Calculated properties

* protolytic elimination of HI from Hf(NH2)2I2 + NH3 to form Hf(NH2)3I in the gas phase: ωB97M-V//ωB97X-D3(BJ) (remark: this method missed its lab check on transition metals' reaction enthalpies) molar reaction enthalpy Δ_rH at T = 298 K 72.6 kJ mol⁻¹, ΔG_r at 1 bar and 100 °C 73.8 kJ mol⁻¹, ΔG_r at 1 bar and 200 °C 73.2 kJ mol⁻¹, ΔG_r at 1 bar and 300 °C 72.2 kJ mol⁻¹, ΔG_r at 1 bar and 400 °C 71.0 kJ mol⁻¹
* gas-phase formation of TaH2(CH3)3 and SiH3Cl from TaH(CH3)3Cl and SiH4 via ligand exchange: PBE0-D3(BJ)//ωB97X-D3(BJ) (remark: not checked against measurements) molar reaction enthalpy Δ_rH at T = 298 K 92.3 kJ mol⁻¹
* gas-phase formation of In(CH3)F2 and Ga(CH3)2F from InF3 and Ga(CH3)3 via ligand exchange: PW6B95-D3(BJ)//ωB97X-D3(BJ) (remark: not checked against measurements) molar reaction enthalpy Δ_rH at T = 298 K -102.2 kJ mol⁻¹
* gas-phase formation of HfH3F and AlH2F from HfH2F2 and AlH3 via ligand exchange: PBE0-D3(BJ)//ωB97X-D3(BJ) (remark: not checked against measurements) molar reaction enthalpy Δ_rH at T = 298 K 57.1 kJ mol⁻¹
* gas-phase conversion of SiBr4 to SiBr3SiCl3 via silylation by Si2Cl6 with release of SiBrCl3: r2SCAN-D4//ωB97X-D3(BJ) (remark: not checked against measurements) molar reaction enthalpy Δ_rH at T = 298 K -7.8 kJ mol⁻¹
* gas-phase conversion of the N,N'-dimethylacetamidinate complex Ir(Me-amd)(CO)2 to IrH(Me-amd)I(CO)2 by oxidative addition of HI, Me-amd: N,N'-dimethylacetamidinate: PBE0-D3(BJ)//ωB97X-D3(BJ) (remark: the same calculation in ωB97M-V missed its lab check on transition metals' reaction enthalpies; the path may end in a higher isomer of the product) molar reaction enthalpy Δ_rH at T = 298 K -113.8 kJ mol⁻¹
* the gas-phase oxidative addition Ir(acac)(CO)2 + PH3 → IrH(acac)(PH2)(CO)2, acac: acetylacetonate: PBE0-D3(BJ)//ωB97X-D3(BJ) (remark: the same calculation in ωB97M-V missed its lab check on transition metals' reaction enthalpies) molar reaction enthalpy Δ_rH at T = 298 K -19.1 kJ mol⁻¹
* addition WO2Cl2(g) + HCOOH(g) → WO(HCOO)(OH)Cl2(g): PBE0-D3(BJ)//ωB97X-D3(BJ) (remark: not checked against measurements) molar reaction enthalpy Δ_rH at T = 298 K -43.7 kJ mol⁻¹
* gas-phase formation of TiH4 and AlH2Br from TiH3Br and AlH3 via ligand exchange: r2SCAN-D4//ωB97X-D3(BJ) (remark: not checked against measurements) molar reaction enthalpy Δ_rH at T = 298 K 56.2 kJ mol⁻¹
* reaction of Sb(N(CH3)2)3 with Al(CH3)3 in the gas phase to give Sb(N(CH3)2)2(CH3) and Al(N(CH3)2)(CH3)2: PBE0-D3(BJ)//ωB97X-D3(BJ) (remark: not checked against measurements) molar reaction enthalpy Δ_rH at T = 298 K -62.7 kJ mol⁻¹
* the gas-phase protolysis MoO2(acac)2 + CH3CH(CH3)OH → MoO2(CH3CH(CH3)O)(acac) + Hacac, Hacac: acetylacetone (enol), acac: acetylacetonate: ωB97M-V//ωB97X-D3(BJ) (remark: this method missed its lab check on transition metals' reaction enthalpies) molar reaction enthalpy Δ_rH at T = 298 K 24.1 kJ mol⁻¹, ΔG_r at 1 bar and 100 °C 18.1 kJ mol⁻¹, ΔG_r at 1 bar and 200 °C 17.0 kJ mol⁻¹, ΔG_r at 1 bar and 300 °C 16.0 kJ mol⁻¹, ΔG_r at 1 bar and 400 °C 15.1 kJ mol⁻¹
* protolytic elimination of HCl from NbH2Cl3 + H2 to form NbH3Cl2 in the gas phase: CCSD(T)//ωB97X-D3(BJ) (remark: the same calculation in ωB97M-V missed its lab check on transition metals' reaction enthalpies) molar reaction enthalpy Δ_rH at T = 298 K 115.1 kJ mol⁻¹
* protolytic elimination of HBr from Sc(NH2)2Br + NH3 to form Sc(NH2)3 in the gas phase: r2SCAN-D4//ωB97X-D3(BJ) (remark: the same calculation in ωB97M-V missed its lab check on transition metals' reaction enthalpies) molar reaction enthalpy Δ_rH at T = 298 K 128.7 kJ mol⁻¹
* addition MoOCl3(g) + HI(g) → Mo(OH)Cl3I(g): r2SCAN-D4//ωB97X-D3(BJ) (remark: not checked against measurements) molar reaction enthalpy Δ_rH at T = 298 K -12.6 kJ mol⁻¹
* gas-phase reaction Mo(cyclo[CH2CHCHCHCHCHCH])(CO)2 + Si(CH3)(OSiH3)3 → Mo(cyclo[CH2CHCHCHCHCHCH])(Si(OSiH3)3)(CH3)(CO)2, second reactant: a molecular model of a methyl; surface modeled: a low-k organosilicate: PBE0-D3(BJ)//ωB97X-D3(BJ) (remark: not checked against measurements; the path may end in a higher isomer of the product) molar reaction enthalpy Δ_rH at T = 298 K -24.7 kJ mol⁻¹
* the gas-phase protolysis Si(CH3)4 + HBr → SiBr(CH3)3 + CH4: PW6B95-D3(BJ)//ωB97X-D3(BJ) molar reaction enthalpy Δ_rH at T = 298 K -114.3 kJ mol⁻¹